Computed values

r2SCANh run on monoclinic In2Ag4SbAsSe8 (space group Cm) (remark: doubtful: it includes the strain energy of another functional's geometry) finished: mixing energy relative to Ag2InSbSe4 and Ag2InAsSe4 in the Aem2 structure = 1.313 meV/atom